Calculated properties

- Mo(110) with half a monolayer of O adsorbed at three-fold hollows in a (2×1) pattern, C atom (bonded to 2 C, and to 3 Mo of the surface; one of 2 alike) of intact adsorbed 3-hexyne, adsorption density 0.89 nm⁻²: r²SCAN on r²SCAN+rVV10 geometries (remark: a bond of the surface opens) C Bader charge (ground state) -0.58 e, q_Bader(C) with the core hole (hole charge included) -1.30 e, screening electrons gained by the adsorbate with the core hole (Bader count, which overstates charge transfer) 0.93, range (max − min) of C 1s shifts over like atoms in the initial-state approximation 0.08 eV
- ionizing electron–Te(NCO)₂ collision in the gas phase that yields the Te(NCO) cation, a neutral NCO fragment and 2 free electrons: r²SCAN-D4//ωB97X-D3(BJ) (remark: not checked against measurements) thermochemical onset at 0 K 11.02 eV
- wurtzite AlN (space group P63mc), C on N's site next to a vacancy of Al, charge -1, spin 1/2, about Cs symmetry, nucleus: Al with 4 N at 1.87 to 1.89 Å, 1.87 Å from the atom with the most spin, mean of 2 alike: r²SCAN on HSE06 geometries (remark: this charge is never the stable one) ²⁷Al quadrupolar coupling constant -3.49 MHz, ∫(ρ↑ − ρ↓) dV over the atom's Voronoi cell -0.002 electrons
- tungsten silicide (WSi₂) (space group I4/mmm, No. 139), random substitution of silicon by phosphorus, 5% of Si sites, equivalent to 3.2 per 100 total lattice sites: GGA-PBEsol typical nearest-neighbor distance d(P–P) 5.14 angstrom, typical separation of P from its nearest W neighbour 2.56 angstrom, typical separation of P from its nearest Si neighbour 2.61 angstrom, typical nearest-neighbor distance d(W–W) 3.20 angstrom, typical separation of W from its nearest Si neighbour 2.60 angstrom, typical nearest-neighbor distance d(Si–Si) 2.59 angstrom
- amorphous InGaZnO₄ quenched at 3 K/ps, Zn atom (neighbours O at 1.99, 2.01 and 2.01 Å; H at 1.65 Å; nearest metal Zn at 2.80 Å; 1.65 Å from the defect) at interstitial H (charge -1; as H on metal; nearest metals Zn at 1.7 Å, In at 2.0 Å, Ga at 2.4 Å, Zn at 3.0 Å and Ga at 3.1 Å): r²SCAN ΔSCF (remark: not checked against measurements; a learned potential made the glass; usually not the lowest form at this charge; without the cell's charged background, about 0.2 eV higher per unit of positive charge) ΔBE(Zn 2p) relative to the Zn mean in the defect-free film -0.21 eV
- monoclinic HfO₂(-111) hydroxylated to 2.3 bridged and 2.3 terminal OH groups/nm², Si atom (bonded to 3 O and C, and to O of the surface) of intact adsorbed SiPh(OMe)3, adsorption density 0.76 nm⁻²: PBEsol ΔSCF on r²SCAN+rVV10 geometries (remark: not checked against measurements) core-level Si 2p3/2 binding-energy shift (relative to Si bonded to 3 O and C in gaseous SiPh(OMe)3) -0.02 eV
- amorphous Si3N4 with 4.3 NH2 and 4.3 NH per nm², reaction C3H7Cl2Si* + H2O → C3H8Cl2OSi + H* at a full inhibitor layer of trichloro(propyl)silane (bound by Si(nPr)Cl3 + H* → SiC3H7Cl2* + HCl; 2.6 per nm²), 1.16 nm² cell: r²SCAN+rVV10 (remark: its edge-sharing tetrahedra may be unusually reactive; one patch of a glass that a learned potential made; the slab has a lower form) interatomic distance across the newly formed H–N bond in the relaxed product 1.01 angstrom
- the reaction CFO* → CF* + O* on W(110): r²SCAN+rVV10//rev-vdW-DF2 (remark: not checked against measurements) ΔE of reaction with adsorbates at infinite separation -1.89 eV
- a-InGaZnO (In:Ga:Zn = 5:1:3), O atom (bonded to 3 In; to 4 In without the defect; 2.99 Å from the defect) at interstitial H (charge -1; as a hydroxyl; nearest metals Ga at 2.4 Å, Ga at 2.6 Å, Zn at 2.6 Å, In at 2.7 Å and In at 2.8 Å): r²SCAN (remark: not checked against measurements; a learned potential made the glass; it may ionize in a larger cell; metals trap two of the electrons, and in HSE06 such forms are almost never as stable as charge +1; includes a lasting rearrangement of the glass; without the cell's charged background, about 0.2 eV higher per unit of positive charge; with the core hole its sign may differ) initial-state chemical shift of the O 1s binding energy from its mean in the defect-free film -0.57 eV, initial-state ΔBE(O 1s) vs. the same atom without the defect -0.88 eV
- wurtzite GaN doped with 33.3% Sc on the cation sites, (0001) film, equibiaxial strain 0%, one SQS realization, cell contents Ga₃₂Sc₁₆N₄₈: r²SCAN (remark: not checked against measurements) clamped static relative permittivity perpendicular to the c axis 10.71, static k value along c at fixed strain 13.19
- hydroxylated α-cristobalite SiO₂(101) (single silanols, 4.9 OH/nm²), C atom (in C2H6In; bonded to 3 H and In; one of 2 alike) of the adsorbed product of the step O-H* + InMe3 → O-InMe2* + CH4, adsorption density 0.61 nm⁻²: PBEsol ΔSCF on r²SCAN+rVV10 geometries (remark: its lab check passed, but had no case like this; the product may have lower forms) C 1s core-level binding energy (CLBE, from the surface's pre-adsorption vacuum level, aligned to one measured peak) 289.43 eV
- magnesia (MgO) (space group Fm-3m, No. 225), copper atom occupying a magnesium lattice site: r²SCAN with HSE06 band edges (remark: a charge may not be stable; the carriers may be the host's own; this method missed its lab check) max. stable charge state q 2 e